First-principles data

According to the study of adsorption in HSE06 (starting from r²SCAN's structures), a (011) slab of orthorhombic magnesium chromate [Cmcm] has an energy of adsorption of NH3 from the Heyd–Scuseria–Ernzerhof (HSE06) functional of -0.99 eV.